Simulation summary

Crystal & System & Theory & Remark & ε(+3/+2) − E_VBM (monoclinic HfO2) [eV] \\
\hline
an O vacancy with added H near the interface of monoclinic HfO2(001) on amorphous SiO2 & 0.8 Å into the monoclinic HfO2 from interface 2 & TASK & one site in one model; a metastable level in HSE06; the passivant doesn't stay bonded at the defect; includes a wider rearrangement of the stack; its depth differs with its charge; the same calculation in HSE06 missed its lab check & 3.28 \\